Calculations on N2 Ti3 Zr1 (Imma, no. 74) with HSE06 (remark: without LO-TO splitting) yield a top optical phonon of 647 cm-1.

With PET-OMat-S (machine-learned potential), we obtain for Mo1 Pt3 (Pmmn, no. 59) (-1.6% biaxial strain in the (100) plane) (remark: without LO-TO splitting) a top optical phonon of 209 cm-1.